Computed values

crystal	space group	functional	formation energy referenced to the Ibam phases of Cs₂CdS₂ and Cs₂CdSe₂ [meV atom⁻¹]
monoclinic Cd₂Cs₄SeS₃	#8	r²SCAN+D3(BJ)-ATM	1.630